crystal	case	functional	substitutional energy [eV]
NaCl-type SnP	aluminum-on-tin substitution (AlSn), 1/16 substitution	r2SCAN meta-GGA	-0.52